DFT results

According to DFT-r2SCAN, Pb on the Al site (Pb_{Al}) in GaAlS2Se [Cm, no. 8] (1/6 substitution) has a computed widest gap near the Fermi level of 1.543 eV and a computed gap between filled and empty levels of 0.092 eV. According to DFT-PBEsol, the (110) surface of MoPt3Cu2 [P4/mmm, no. 123] (d_slab = 11.7 Å) has a work function of 5.14 eV. According to DFT-PBEsol, Sb2TaVO8 [Cm] has a volume of 12.9 Å³/atom. According to DFT-r2SCAN, ordered CsNa0.5Li0.5GeF6 [C2, no. 5] has a mean distance from Li to its 6 nearest neighbours of 2.049 Å and a mean distance from Na to its 6 nearest neighbours of 2.265 Å. At the DFT-r2SCAN level, the (110) surface of LiFeSi2O6 [C2/c] (12.6 Å film) (remark: not the ground state) shows a largest spin moment on one atom of 4.014 μB. At the PBEsol+DMFT level, Mn on the Sc site (Mn_{Sc}) in ScCoNiGa [F-43m, no. 216] (1/8 substitution) shows a largest lasting moment of a d shell in the paramagnet of 3.283 μB and a largest instantaneous moment of a d shell of 3.498 μB. At the DFT-r2SCAN level, the (11-20) surface of Mg4Ag3Sn [R-3m] (7.1 Å film) shows a surface energy of 0.70 J/m2. At the r2SCAN+SOC level, BaCaZnSe3 [Cmcm, no. 63] shows a computed widest gap near the Fermi level of 2.168 eV and a computed gap between filled and empty levels of 2.168 eV. According to DFT-PBEsol, the (100) surface of CdZnS2 [Pmn21] (3.9 Å film) has a computed smallest direct gap of 2.642 eV. At the r2SCAN+rVV10 level, AuCu2NiSn2 [C2/m, no. 12] shows a volume of 16.1 Å³/atom. According to r2SCAN+SOC, Si on the Bi site (Si_{Bi}) in Ag4SnBi [F-43m, no. 216] (1/4 substitution) has a density of states within about 0.4 eV of the Fermi level of 0.319 states/eV per atom. According to OFR2, Ru on the Fe site (Ru_{Fe}) in FeCoNi4 [P3m1, no. 156] (25% Ru doping) has a density of states within about 0.4 eV of the Fermi level of 1.275 states/eV per atom, a spin polarisation near the Fermi level of -57.70 %, a net spin moment of the cell of 25.1 μB and a largest spin moment on one atom of 2.470 μB. According to DFT-PBEsol, a neutral vacant Co site (Va_{Co}) in HfCoAs [Pnma, no. 62] (24-atom host supercell) has a density of states within about 0.4 eV of the Fermi level of 0.490 states/eV per atom. At the SevenNet-0 (machine-learned potential) level, a neutral O vacancy in a sheet of ScOBr (24-atom cell, from the pure elements) shows a defect formation energy of 6.55 eV. At the DFT-PBEsol level, Mn2FePd3Ni6 [Amm2, no. 38] shows a density of states within about 0.4 eV of the Fermi level of 0.901 states/eV per atom, a spin polarisation near the Fermi level of -11.00 % and a largest spin moment on one atom of 3.521 μB. At the OFR2 level, TiMoFe [Imma] shows a computed band gap of 0.00 eV.